First-principles data

CuGaSiO4 (Imma, #74) | PBEsol | E_form -1.73 eV per atom